- α-cristobalite SiO2(101) surface with 4.9 single silanol groups per nm², surface O atom (bonded to H and Si, and to Co of the adsorbate; level with the adsorbate-free surface's top heavy atom) beside the adsorbed product of the step O-Co(C5H5)* + H2O2 → O-Co(OOH)* + CpH (earlier: CoCp2 binds at O-H and loses Cp as CpH), areal coverage of 0.61 per square nanometer: PBEsol ΔSCF on r²SCAN+rVV10 geometries (remark: its lab check passed, but had no case like this; the product may have lower forms) O 1s BE (vs. E_vac of the adsorbate-free surface, one-point calibration to experiment) 539.22 eV, EB(O 1s) − EB(substrate O 1s) 1.27 eV
- CH3CH(CH3)OH(ads) → CH3CH(CH3)O(ads) + H(ads) on Mo(110) at a N(CH3)2 precoverage of 4.5 nm⁻², lateral cell area: 1.12 nm²: r²SCAN+rVV10//rev-vdW-DF2 (remark: the same calculation in rev-vdW-DF2 missed its lab check on clean surfaces' barriers; the layer rearranges into a higher form than its reference, and a lower one may exist; it binds differently on the clean surface) change in transition-state energy from the clean surface, with both energies relative to the gas 0.85 eV